Calculated properties

| crystal | space group | theory | direct-transition absorption onset at α = 1 × 10⁴ cm⁻¹ [eV] | calculated absorption onset energy minus bandgap [eV] | direct-transition absorption onset at α = 10 × 10⁴ cm⁻¹ [eV] | linear absorption coefficient (direct transitions, 589 nm) [per μm] | theoretical maximum power conversion efficiency of a 0.5 μm thick solar cell from direct absorption [%] |
|---|---|---|---|---|---|---|---|
| C₈H₁₀N₄ | P2₁/c | r²SCAN+rVV10 shifted to the HSE06 gap | 3.98 | 0.09 | 4.02 | 0.00 | 0.0 |